DFT results

According to r2SCAN meta-GGA, ZrNb$_{5}$C$_{4}$ (space group P3m1, trigonal) has a near-Fermi-level density of states (DOS, window half-width ≈ 0.2 eV) of 0.560 states/eV per atom.
At the r2SCAN meta-GGA level, LaPdAs (space group P-6m2) shows a near-Fermi-level density of states (DOS, window half-width ≈ 0.2 eV) of 0.279 states/eV per atom, a mean Fermi velocity ⟨v$_{F}$⟩ of 3.211 10⁵ m/s, a Voigt–Reuss–Hill shear modulus of 41.82 GPa, an E$_{VRH}$ of 110.0 GPa, a C$_{11}$ of 185.3 GPa and a C$_{12}$ of 102.9 GPa.
According to DFT-LDA, α-MoB$_{2}$ (space group P6/mmm, hexagonal) has a near-Fermi-level density of states (DOS, window half-width ≈ 0.2 eV) of 0.486 states/eV per atom and a mean Fermi velocity ⟨v$_{F}$⟩ of 6.482 10⁵ m/s.
At the r2SCAN meta-GGA level, BaAgAlGa$_{2}$ (space group Imm2, orthorhombic) shows a near-Fermi-level density of states (DOS, window half-width ≈ 0.2 eV) of 0.384 states/eV per atom.
According to r2SCAN meta-GGA, Fe$_{2}$Ir (space group C2/m, monoclinic) has a near-Fermi-level density of states (DOS, window half-width ≈ 0.2 eV) of 0.693 states/eV per atom, a spin polarization near E$_{F}$ of -25.51 % and a maximum local spin moment of 2.997 μ_B.
According to PBEsol+SOC, TiVO$_{4}$ (space group I$\bar{4}$m2, tetragonal) has a near-Fermi-level density of states (DOS, window half-width ≈ 0.2 eV) of 0.531 states/eV per atom, a maximum local spin moment of 0.933 μ_B and a maximum absolute local orbital moment of 0.049 μ_B.
At the r²SCAN+SOC level, Ca3Hg2As4 (space group C2/m) shows a near-Fermi-level density of states (DOS, window half-width ≈ 0.2 eV) of 0.071 states/eV per atom.
At the vdW-DF-C09 level, Ti$_{2}$PtSe$_{6}$ (space group C2/m, monoclinic) (6 GPa) shows a near-Fermi-level density of states (DOS, window half-width ≈ 0.2 eV) of 0.286 states/eV per atom.
According to r²SCAN+rVV10, ZrTiSe3Te (space group Cm) has a near-Fermi-level density of states (DOS, window half-width ≈ 0.2 eV) of 0.175 states/eV per atom.
According to WC, NbAl$_{4}$ (space group I4/m, tetragonal) has a near-Fermi-level density of states (DOS, window half-width ≈ 0.2 eV) of 0.546 states/eV per atom.
According to DFT (PBEsol), ordered Ba$_{0.5}$Sr$_{0.5}$InP (space group P$\bar{3}$m1, trigonal) (with the lattice vectors of BaSrAg$_{2}$P$_{2}$) has a near-Fermi-level density of states (DOS, window half-width ≈ 0.2 eV) of 0.313 states/eV per atom.
At the r²SCAN+D3(BJ) level, ordered GeSSe$_{0.5}$Te$_{0.5}$ (space group Pm, monoclinic) (biaxially strained by +1.5% in the (100) plane) shows a near-Fermi-level density of states (DOS, window half-width ≈ 0.2 eV) of 0.247 states/eV per atom and a ⟨σ$_{∥}$⟩ (tension positive) of 2.085 GPa.
At the r2SCAN meta-GGA level, CuAuNiSn$_{2}$ (space group P3m1, trigonal) shows a near-Fermi-level density of states (DOS, window half-width ≈ 0.2 eV) of 0.316 states/eV per atom.
At the DFT (PBEsol) level, BaV$_{2}$SnO$_{6}$ (space group P4/mmm, tetragonal) shows a near-Fermi-level density of states (DOS, window half-width ≈ 0.2 eV) of 0.341 states/eV per atom, a spin polarization near E$_{F}$ of 12.71 % and a maximum local spin moment of 0.349 μ_B.
According to HSE12s, MnIr$_{2}$Ga$_{4}$ (space group R$\bar{3}$m, rhombohedral) has a near-Fermi-level density of states (DOS, window half-width ≈ 0.2 eV) of 0.246 states/eV per atom, a spin polarization near E$_{F}$ of -23.95 % and a maximum local spin moment of 4.305 μ_B.
At the r2SCAN meta-GGA level, BaLa$_{2}$Co (space group R$\bar{3}$m, rhombohedral) shows a near-Fermi-level density of states (DOS, window half-width ≈ 0.2 eV) of 0.873 states/eV per atom, a mean Fermi velocity ⟨v$_{F}$⟩ of 3.277 10⁵ m/s, a C$_{11}$ of 35.12 GPa, a C$_{12}$ of 20.32 GPa, a C$_{13}$ of 9.64 GPa and a C$_{33}$ of 30.87 GPa.
At the WC level, In$_{2}$Au$_{4}$SbBi (space group Fmmm, orthorhombic) (remark: doubtful) shows a near-Fermi-level density of states (DOS, window half-width ≈ 0.2 eV) of 0.431 states/eV per atom.
According to r²SCAN+SOC, Zr4O2SbS (space group P-6m2) (+0.75% shear strain between [0001] and [1-100]) has a near-Fermi-level density of states (DOS, window half-width ≈ 0.2 eV) of 0.490 states/eV per atom, a total energy per atom referenced to zero strain of 0.215 meV/atom and a shear stress τ of 0.570 GPa.
At the PBEsol+U+SOC level, GdCoPbSi$_{2}$ (space group Aem2, orthorhombic) (10 GPa) shows a near-Fermi-level density of states (DOS, window half-width ≈ 0.2 eV) of 0.368 states/eV per atom, a maximum local spin moment of 6.860 μ_B and a maximum absolute local orbital moment of 0.004 μ_B.
According to DFT (PBEsol), Y$_{2}$NiAl$_{4}$Ge$_{2}$ (space group I4/mmm, tetragonal) (biaxially strained by -2.4% in the (110) plane) (remark: doubtful) has a near-Fermi-level density of states (DOS, window half-width ≈ 0.2 eV) of 0.341 states/eV per atom.
At the DFT (PBEsol) level, V$_{3}$Pt$_{5}$ (space group P4/mmm, tetragonal) shows a near-Fermi-level density of states (DOS, window half-width ≈ 0.2 eV) of 0.775 states/eV per atom, a Voigt–Reuss–Hill shear modulus of 127.8 GPa, an E$_{VRH}$ of 330.7 GPa, a C$_{11}$ of 523.5 GPa, a C$_{12}$ of 104.2 GPa and a C$_{13}$ of 183.1 GPa.
At the r2SCAN meta-GGA level, MnNiGe (space group P6$_{3}$/mmc, hexagonal) shows a near-Fermi-level density of states (DOS, window half-width ≈ 0.2 eV) of 0.539 states/eV per atom, a spin polarization near E$_{F}$ of -32.40 % and a maximum local spin moment of 3.839 μ_B.
At the DFT-LDA level, CoAg (space group R-3m) (at 2 GPa) shows a near-Fermi-level density of states (DOS, window half-width ≈ 0.2 eV) of 1.218 states/eV per atom, a mean Fermi velocity ⟨v$_{F}$⟩ of 3.063 10⁵ m/s, a spin polarization near E$_{F}$ of -74.87 %, a maximum local spin moment of 1.692 μ_B, an E$_{MCA}$ (positive: easy axis, negative: easy plane) of -0.105 meV/atom and a magneto-crystalline anisotropy energy (MAE) per volume (positive values favour an easy axis) of -1.243 MJ/m³.
According to PBEsol+SOC, Pd2Co3In3 (space group P-62m) has a near-Fermi-level density of states (DOS, window half-width ≈ 0.2 eV) of 1.154 states/eV per atom, a maximum local spin moment of 1.417 μ_B and a maximum absolute local orbital moment of 0.094 μ_B.